First-principles data

reaction Ru(dmbd)(CO)3* + O* → Ru(dmbd)(CO)2* + CO2* on Ru(0001), dmbd: 2,3-dimethylbutadiene by rev-vdW-DF2 (remark: this method missed its lab check; a ligand is bound by another atom than usual; only an estimate, as no saddle converged) → activation barrier from the separately adsorbed reactants 1.85 eV
conversion of surface-bound Al(CH3)2 and MoF6 into surface-bound Al(CH3)2F and MoF5 on Mo(111) by optB88-vdW//rev-vdW-DF2 (remark: the same calculation in rev-vdW-DF2 missed its lab check; a lower minimum lies just before the saddle; the top lies below the separated reactants or products) → activation barrier from the separately adsorbed reactants -1.02 eV